1. CuNiCoSi [F-43m], neutral antisite Ni on the Cu sublattice, 32-atom supercell, referenced to the pure elements: PET-OMat-S (machine-learned potential) ΔEf -0.1 eV
2. Pb3SSe2 [P21/m]: vdW-DF-C09 theoretical Eg^dir 0.407 eV
3. NbTa2VC4 [R-3m], (11-20) surface, 6.2 Å thick: HSE12 density of electronic states g(E) within roughly 0.2 eV on either side of the Fermi level 0.287 states/eV per atom
4. Bi2In2CuAg [F222], (110) surface, 4.8 Å thick: PBEsol γ_surf 0.5 J/m^2